r2SCAN+rVV10 predicts that a neutral Ga atom on Si's site in clean strained Si(001)-(2×1), ε_∥ = −3.0% (2.22 nm² simulation cell) has a mean length of the Ga atom's bonds to the host (in the top atomic layer) of 2.36 Å, a mean length of the Ga atom's bonds to the host (in the second atomic layer) of 2.44 Å, a mean length of the Ga atom's bonds to the host (in the third atomic layer (between the dimer rows)) of 2.40 Å, a mean length of the Ga atom's bonds to the host (in the third atomic layer (under a dimer row)) of 2.60 Å, a mean length of the Ga atom's bonds to the host (in the fourth atomic layer (between the dimer rows)) of 2.38 Å and a mean length of the Ga atom's bonds to the host (in the fourth atomic layer (under a dimer row)) of 2.39 Å.